1. alpha-phase Al₂O₃ with a clean exposed (0001) plane, ordered monolayer of the sulfonic acid C12H26O3S (R-SO3H → RSO3* + H*, R = dodecyl, H* on a surface anion), coverage 2.56 molecules nm⁻², 1 per surface cell: r²SCAN+rVV10 on rev-vdW-DF2 geometries (remark: this kind of calculation missed its lab check; such changes were mostly too negative) change in work function after coating, taken as the vacuum-level step with band bending neglected -0.24 eV
2. bare monoclinic HfO2(-111), ordered monolayer of the phosphonic acid C10H6F17O3P (R-PO(OH)2 → RPO3H* + H*, R = 1H,1H,2H,2H-perfluorodecyl, H* on a surface anion), 3.44 molecules per nm², 3 per cell: BEEF-vdW on rev-vdW-DF2 geometries (remark: this kind of calculation missed its lab check; such changes were mostly too negative) change in work function after coating, taken as the vacuum-level step with band bending neglected 0.56 eV
3. (110) face of bare molybdenum, ordered monolayer of the carboxylic acid C12H24O2 (R-COOH → RCOO* + ½ H2, R = undecyl), coverage 4.77 molecules nm⁻², 1 per surface cell: BEEF-vdW on rev-vdW-DF2 geometries (remark: this kind of calculation missed its lab check; such changes were mostly too negative; a carboxylate has bent over, and binds through its carbon too) work function shift ΔΦ on coating -0.63 eV
4. bare Cu(111), ordered monolayer of the phosphonic acid C8H19O3P (R-PO(OH)2 → RPO3* + H2, R = octyl), 5.21 molecules per nm², 2 per cell: BEEF-vdW on rev-vdW-DF2 geometries (remark: this kind of calculation missed its lab check; such changes were mostly too negative; includes a rearrangement of the surface) work function shift ΔΦ on coating -0.33 eV
5. bare anatase TiO2(101), ordered monolayer of the thiol C12H10S (R-SH → RS* + H*, R = biphenyl-4-yl, H* on a surface anion), 3.45 molecules per nm², 2 per cell: r²SCAN+rVV10 on rev-vdW-DF2 geometries (remark: this kind of calculation missed its lab check; such changes were mostly too negative; protons moved, so the layer isn't quite the equation's product) change in work function after coating, taken as the vacuum-level step with band bending neglected -0.84 eV
6. (0001) face of bare ruthenium, ordered monolayer of the sulfonic acid C18H38O3S (R-SO3H → RSO3* + ½ H2, R = octadecyl), coverage 3.17 molecules nm⁻², 1 per surface cell: BEEF-vdW on rev-vdW-DF2 geometries (remark: this kind of calculation missed its lab check; such changes were mostly too negative) work function shift ΔΦ on coating -2.27 eV
7. (0001) face of bare cobalt, ordered monolayer of the phosphonic acid C11H23O3P (R-PO(OH)2 → RPO3H* + ½ H2, R = undec-10-enyl), coverage 3.17 molecules nm⁻², 1 per surface cell: BEEF-vdW on rev-vdW-DF2 geometries (remark: this kind of calculation missed its lab check; such changes were mostly too negative) work function shift ΔΦ on coating -0.80 eV
8. (110) face of bare tungsten, ordered monolayer of the alcohol C4H10O (R-OH → RO* + ½ H2, R = butyl), coverage 3.54 molecules nm⁻², 1 per surface cell: r²SCAN+rVV10 on rev-vdW-DF2 geometries (remark: this kind of calculation missed its lab check; such changes were mostly too negative) work function shift ΔΦ on coating -2.13 eV
9. α-quartz SiO2(0001) with 9.7 geminal silanols per nm², ordered monolayer of the silanetriol C2H8O3Si (O-H* + R-Si(OH)3 → O-Si(OH)2R* + H2O, R = ethyl), 3.25 molecules per nm², 2 per cell: rev-vdW-DF2 (remark: this kind of calculation missed its lab check; such changes were mostly too negative; the silanes aren't cross-linked) change in work function after coating, taken as the vacuum-level step with band bending neglected -0.92 eV
10. bare Ta(110), ordered monolayer of the carboxylic acid C13H26O2 (R-COOH → RCOO* + ½ H2, R = dodecyl), 4.35 molecules per nm², 1 per cell: r²SCAN+rVV10 on rev-vdW-DF2 geometries (remark: this kind of calculation missed its lab check; such changes were mostly too negative; a carboxylate has bent over, and binds through its carbon too) work function shift ΔΦ on coating -1.83 eV
11. clean monoclinic WO₃(001), ordered monolayer of the sulfonic acid C18H38O3S (R-SO3H → RSO3* + H*, R = octadecyl, H* on a surface anion), coverage 1.84 molecules nm⁻², 1 per surface cell: BEEF-vdW on rev-vdW-DF2 geometries (remark: this kind of calculation missed its lab check; such changes were mostly too negative; protons moved, so the layer isn't quite the equation's product) change in work function after coating, taken as the vacuum-level step with band bending neglected -0.46 eV
12. bare Au(111), ordered monolayer of the carboxylic acid C5H10O2 (R-COOH → RCOO* + ½ H2, R = butyl), 4.58 molecules per nm², 1 per cell: BEEF-vdW on rev-vdW-DF2 geometries (remark: this kind of calculation missed its lab check; such changes were mostly too negative; without the herringbone reconstruction) work function shift ΔΦ on coating -0.62 eV
13. pristine TiN(100), ordered monolayer of the alkyne C14H26 (R-C≡CH → RCC* + ½ H2, R = dodecyl), coverage 3.2 molecules nm⁻², 2 per surface cell: optB88-vdW on rev-vdW-DF2 geometries (remark: this kind of calculation missed its lab check; such changes were mostly too negative; noisy by about 0.05 eV) work function shift ΔΦ on coating 0.76 eV
14. pristine Cu₂O(111), ordered monolayer of the thiol C11H25NS (R-SH → RS* + H*, R = 11-aminoundecyl, H* on a surface anion), coverage 4.84 molecules nm⁻², 3 per surface cell: rev-vdW-DF2 (remark: this kind of calculation missed its lab check; such changes were mostly too negative; a non-stoichiometric surface may be more stable; the molecules pull a cation off the surface, and may etch it) change in work function after coating, taken as the vacuum-level step with band bending neglected -1.59 eV
15. OH/NH-terminated β-Si₃N₄(0001) (6.0 and 6.0 nm⁻², respectively), ordered monolayer of the silanetriol C11H26O4Si (O-H* + R-Si(OH)3 → O-Si(OH)2R* + H2O, R = 11-hydroxyundecyl), coverage 4 molecules nm⁻², 2 per surface cell: rev-vdW-DF2 (remark: this kind of calculation missed its lab check; such changes were mostly too negative; the silanes aren't cross-linked) change in work function after coating, taken as the vacuum-level step with band bending neglected -1.02 eV
16. H-passivated Si(111) surface with one H per top-layer Si, ordered monolayer of the alkene C14H12 (Si-H* + R-CH=CH2 → Si-CH2CH2R*, R = biphenyl-4-yl), coverage 3.13 molecules nm⁻², 2 per surface cell: optB88-vdW on rev-vdW-DF2 geometries (remark: this kind of calculation missed its lab check; such changes were mostly too negative) change in work function after coating, taken as the vacuum-level step with band bending neglected -0.37 eV